Compound  Symmetry  Case  Theory  Remark  Result
Ga4NP2Sb  Pmm2  neutral Sb vacancy, 32-atom cell  r²SCAN  -  mean outward shift of the defect site's first shell of neighbours -0.410 Å; largest shift of a host atom 0.549 Å
NaLiY2F8  Cmcm  chlorine substituting for fluorine (next to 1 Na and 2 Y), 1/16 substitution  DD-PBE0  -  computed widest gap near the Fermi level 10.77 eV; computed gap between filled and empty levels 10.77 eV
CaNiGa2  Cmcm  (110) surface, 3.7 Å film  r²SCAN+SOC  -  work function 3.3 eV
Zn3GeTe2F6  C2  neutral fluorine interstitial, cell size N_atoms = 36  HSE  -  largest shift of a host atom 0.520 Å
IrGa2  P-62m  indium substituting for gallium (12-fold site), 1/18 substitution  r²SCAN  -  substitution energy 0.9 eV
WAl4  Cm  molybdenum substituting for tungsten (10-fold site), 1/6 substitution  r²SCAN  -  density of states within about 0.4 eV of the Fermi level 0.306 states/eV per atom
Fe5WSi4  -  (110)-oriented film, around 8 Å in thickness, indices relative to the ordered structure's axes, outermost Fe exchanged for Co  r²SCAN  -  work function 4.9 eV
CaY2Au3  P4/mmm  (101) surface, 10.1 Å film  HSE  -  computed band gap 0.0 eV
Cu2Pd5  C2/m  -  r²SCAN  -  lattice constant a 8.541 Å; lattice constant b 3.818 Å; lattice constant c 6.121 Å; density 11.10 g/cm³; mean distance to the nearest neighbour 2.655 Å; β of the conventional cell 98.97 °
SrPd2In  R-3m  -  GGA-PBEsol  -  lowest optical phonon at the zone centre (negative if imaginary) 79.62 cm⁻¹
SrAcFeO4  I4mm  neutral hydrogen in an interstitial position, cell size N_atoms = 35  HSE  -  net spin moment of the cell 24 μB; largest spin moment on one atom 4.042 μB
NpSeO5  P21/m  sheet, 2 layers  r²SCAN+D3(BJ)  doubtful  cleavage energy 0.5 J/m2
BaNiSb  P213  (001) surface plane, 13.6 Å thin film  vdW-DF3-opt2  -  computed band gap 0.0 eV
Mn3Fe  -  (0001)-oriented film, ~12 Å thick ({0001} of the parent hexagonal lattice), outermost Fe replaced by Ni  GGA-PBEsol  -  work function 5.1 eV
Bi2S2Se  -  bromine substituting for selenium in a sheet, 1/7 substitution  r²SCAN+D4  -  work function 4.7 eV
Au4CuInSn6  P1  neutral tin vacancy (next to 3 Au and 1 Cu), cell size N_atoms = 24  optB88-vdW  -  density of states within about 0.4 eV of the Fermi level 0.420 states/eV per atom
ZrMoWO8  Cm  -  PET-OMat-S (machine-learned potential)  -  elastic Debye temperature 277.3 K
Sc20TaGe11  Amm2  -  DFT-LDA  -  density of states within about 0.4 eV of the Fermi level 0.777 states/eV per atom
Cs2GeSb2  C2/c  -  HSE  -  computed widest gap near the Fermi level 1.047 eV; computed gap between filled and empty levels 1.047 eV
Mo4Ni3  Cmmm  manganese substituting for molybdenum (15-fold site), 1/16 substitution  HSE  doubtful: the cells may be in different spin or electronic states, so their differences needn't come from the stated change  density of states within about 0.4 eV of the Fermi level 0.550 states/eV per atom
NaTaBr6  C2/m  -  PET-OMat-S+D3(BJ) (machine-learned potential)  -  shear modulus (Hill average) 5.70 GPa; Young's modulus (Hill average) 14.74 GPa; Poisson's ratio (Hill average) 0.293
SmSeO3Cl  Pnma  (010) surface plane, 7.1 Å thin film  r²SCAN  -  magnetic moment 0.8 μB/atom
AgCu6  Immm  (110) surface plane, 10.5 Å thin film  DFT-LDA  -  density of states within about 0.2 eV of the Fermi level 0.326 states/eV per atom
PdPtNiTe6  P312  -  AM05  -  density of states within about 0.4 eV of the Fermi level 0.474 states/eV per atom; energy of mixing from Pd2NiTe6 and Pt2NiTe6 in the P-31m structure 0.014 meV/atom